Computed values

| formula | space group | system | theory | remark | result |
|---|---|---|---|---|---|
| gaseous GaF3(NCMe) | - | name: (acetonitrile)trifluorogallium | ωB97M-V//ωB97X-D3(BJ) | - | carbon 2p content of the orbital containing the added electron in the relaxed negative ion 38 %; nitrogen 2p content of the orbital containing the added electron in the relaxed negative ion 35 %; carbon 2s content of the orbital containing the added electron in the relaxed negative ion 12 %; hydrogen 1s content of the orbital containing the added electron in the relaxed negative ion 5 %; excess-electron MO fraction outside the free atoms' occupied AO shells (optimized anion) 8 %; r_rms (added-electron orbital, anion at its optimized geometry) 1.7 Å |
| aqueous [Cu(C2H5O7P2)(OH)(H2O)2]²⁻ | - | square pyramidal, doublet, ligand bound by 2 phosphoryl O, protonated at alcohol O and phosphoryl O; ligand, in any protonation state: 1-hydroxyethane-1,1-diphosphonate | B3LYP-D4/C-PCM with no outer waters | - | shortest bond length from Cu to the ligand's phosphoryl O 1.959 Å; longest bond length from Cu to the ligand's phosphoryl O 2.014 Å; bond distance between copper and the hydroxyl oxygen 1.901 Å; shortest bond distance between copper and an aqua ligand 2.108 Å; length of the longest copper–water bond 2.426 Å |
| Mg-substituted polar orthorhombic ZrO2 with Mg on 3.12% of cation sites and 1.56% of the O sites vacant to compensate it | - | (001) film at 0% biaxial strain, one quasi-random Zr31MgO63 cell, uniform polarization reversal with the polar and spacer layers swapping roles | HSE06 on r2SCAN+rVV10 geometries | - | calculated E_g (at the transition state) 5.4 eV |
| net ALD reaction MoBr4(g) + 8 SiH2I2(g) → MoSi2(s) + 8 H2(g) + 2 SiBr2(g) + 4 SiI4(g) | - | - | ωB97M(2) with measured sublimation enthalpies and rev-vdW-DF2's formation energy of the solid | the same calculation in ωB97M-V missed its lab check | change in enthalpy on reaction, ΔH, at 298 K -1.66 eV |
| amorphous InGaZnO4 (a-InGaZnO4) | - | O atom (bonded to 2 Ga and 1 Zn; 3.30 Å from the defect) at an O vacancy holding one H (charge -1; as H on metal; the missing O was bonded to 2 In, 1 Ga and 1 Zn; nearest metals In at 1.6 Å, In at 2.0 Å, Zn at 2.2 Å, Ga at 3.3 Å and Ga at 3.4 Å) | LAK on r2SCAN geometries | such values missed their lab check; a learned potential made the glass; metals trap two of the electrons, and in HSE06 such forms are almost never as stable as charge +1 | ¹⁷O C_Q 5.16 MHz |
| Cl occupying the oxygen site in amorphous 2:1:1 In-Ga-Zn oxide | - | at an O site originally bonded to Zn at 1.94 Å, In at 2.12 Å, In at 2.14 Å, In at 2.19 Å | HISS | a learned potential made the glass; not checked against measurements; one site in one model; includes a lasting rearrangement of the glass | trap depth E_c − E_t (+1/-1) -0.24 eV |
| F-terminated bixbyite In2O3(111) (3.4 F nm⁻²) | - | reaction In* + 3 F* + 3 HCOOH(g) → In vacancy + In(HCOO)3(g) + 3 HF(g) at a top In atom (originally bonded to 3 O and 3 F), 1.78 nm² cell | RPBE//r2SCAN+rVV10 | r2SCAN+rVV10 missed its lab check on which materials etch | net reaction energy per atom removed 3.02 eV |
| clean Ru(0001) surface | - | tricarbonyl(trimethylenemethane)ruthenium adsorbed on a full inhibitor layer of 3-hexyne (bound by hexyne → C6H9* + ½ H2; 3.2 per nm²), 1.57 nm² cell | r2SCAN+rVV10 | not checked against measurements | adsorption energy of the intact molecule, negative when bound -0.45 eV |
| phosphosilicate glass (PSG) with P:Si = 1:8 (Si32P4O74 model) | - | reaction Si-O + HF → Si-F + H-O of one molecule with one Si-O bond, at one 1.63 Å bond picked for a low transition state, with the attacked Si bonded to 4 O, and the leaving O to 2 Si at an angle of 127° to the bond, at the transition state | r2SCAN+rVV10 | the glass is a bond-switching model | net Bader charge of the silicon atom under attack 3.28 e; Bader charge q(O) of the leaving atom -1.57 e; AIM charge on the fluorine atom from the reactant molecule -0.79 e; q_Bader(transferred H) 0.70 e |
| alpha-cristobalite SiO2 (101) surface, single silanol coverage 4.9 /nm² | - | reaction Al-O-H* + Hf(NMe2)4 → Al-O-Hf(NMe2)3* + HNMe2 (next cycle's ligand exchange; following O-H* + AlMe3 → O-AlMe2* + CH4 and then O-AlMe2* + H2O → O-AlMe(OH)* + CH4 and then O-AlMe(OH)* + H2O → O-Al(OH)2* + CH4; the grafted Al is bonded to one O and one OH of the surface), 1.63 nm² cell | HSE06-D3(BJ)//r2SCAN+rVV10 | not checked against measurements; other bonds change too | overall reaction energy, from separated reactants to separated products -0.72 eV; reaction energy to the adsorbed product state, referenced to the separated reactants, before desorption -2.26 eV; desorption energy of the gaseous product 1.54 eV |
| (100) silicon with a 2×1 dimer reconstruction and every dimer atom singly Cl-terminated | - | etch step (*Si)2(*SiCl)SnCl + HCl(g) → (*Si)2SnCl2 + *SiHCl (HCl breaking the Sn-Si dimer bond; Sn in place of the reacting Si atom), 1.18 nm² cell | HSE06-D3(BJ)//r2SCAN+rVV10 | not checked against measurements | energy change on adsorption of the intact reactant (negative if bound) -0.21 eV; energy of reaction (infinitely separated reactants to product) 0.20 eV |
| zinc-blende GaSb | F-43m | C on Ga's site, charge +1, no free-carrier scattering | PBEsol (partly with r2SCAN force constants) + T-matrix and Boltzmann transport | the same calculation in r2SCAN missed its lab check on dopants that give free carriers; the defect's scattering is probably a little low; the host's gap nearly or wholly closes in this functional; sensitive to a small gap between the defect's levels | lattice heat conductivity for 1 × 10¹⁷ defects per cubic centimetre at room temperature 29.9 W/m·K; κ_ph (T = 300 K, n_def = 1 × 10¹⁸ cm⁻³) 29.7 W/m·K; k_L (300 K, defect conc. 1e19 cm⁻³) 28.1 W/m·K; lattice thermal conductivity κ_L (300 K, 1e20 defects/cm³) 20.6 W/m·K; phononic thermal conductivity at room temperature with 1 × 10²¹ defects per cubic centimetre 10.6 W/m·K |
| Si–H bond-breaking reaction of the model silicon cluster SiH(SiH3)2-H with water in the aqueous phase | - | 1 further explicit water, in pure water, direct path with no adduct | r2SCAN-D4/SMD//B3LYP-D4 | this method missed its lab check | Gibbs free energy of the reactant complex relative to the separated reactants at 25 °C 19.4 kJ mol⁻¹; activation free energy ΔG‡ for Si–H scission with Si–O bond formation and 2 H transfers at 25 °C (referenced to infinitely separated reactants) 143.3 kJ mol⁻¹; ΔG of the product complex vs. separated reactants (25 °C) -28.0 kJ mol⁻¹ |
| m-zirconia | - | lithium substitutional on zirconium (Li(Zr)), net spin 1 μB at charge -2 and 0 μB at charge -3 | DD-r2SCAN | one charge is never the lowest (negative U) | trap level E_t − E_v (-2/-3) 1.76 eV; trap depth E_c − E_t (-2/-3) 4.25 eV |
| gaseous MnMe(CO)2 | - | name: dicarbonyl(methyl)manganese | ωB97M-V without VV10//ωB97X-D3(BJ) | - | permanent dipole moment 1.91 D |
| one Mn atom on free-standing monolayer 1H-WSe2 with a vacancy of one W and all its six Se neighbours | - | - | rev-vdW-DF2 on r2SCAN+rVV10 geometries | the same calculation in r2SCAN+rVV10 missed its lab check; the empty opening is metastable | binding strength at the deepest site, measured from the isolated atom (positive if bound) 4.93 eV; ΔE at the most stable site, relative to an adatom on the defect-free sheet -4.56 eV |